When the (110) ZnRuHf2 surface (P4/mmm) (slab thickness = 13.6 Å) is calculated with HSEsol, the vacuum work function is 4.42 eV.
We ran DFT-LDA on the (110) surface of Ag2CdSiSe2Te2 (Fmm2) (15.1 Å film) and found that its calculated Eg is 0.91 eV.
When Fe3CoPtNi (P4mm) is calculated with GGA-PBEsol, the ΔHf is -0.04 eV per atom.
When an As_Si center in Pd3Ca2Si (R-3m) (substituted fraction x = 1/4) is calculated with DFT-LDA, the electronic DOS in a window of about ±0.4 eV centered on the Fermi energy is 0.389 states/eV per atom.